Computed values

Task: estimate the r2SCAN result for the (101) surface plane of K-Au-Ga compound KAu3Ga4 (P4/mmm).
Answer: surface energy 0.6 J/m²

Experiment gives Se (P3121) a mean surface energy of 0.291 J/m² (sessile drop).
Task: estimate the r2SCAN+rVV10 result for a trigonal elemental selenium(11-20) slab (P3121).
Answer: surface energy 0.2 J/m²